Computed values

Compound, Symmetry, Theory, Result
Sn2CGe, R3m, PBEsol, formation energy from the elements 0.6 eV per atom
monoclinic Zr₄N₄SO, Cm, SCAN, hole effective mass m_h* harmonically averaged over directions 0.783 mₑ